We ran rev-vdW-DF2 on SiI4 adsorbed on Si-terminated hexagonal MoSi2(10-11) and found that its longest iodine-silicon bond length in the adsorbate is 2.48 angstrom.